{"compound": "Sr6Te3S2Se", "space_group": "C2", "method": "HSE12s", "remark": "doubtful: it includes the strain energy of another functional's geometry", "enthalpy of mixing ΔH_mix from the C2/m end members Sr6S5Se and Sr6Te5Se [meV per atom]": 38.64}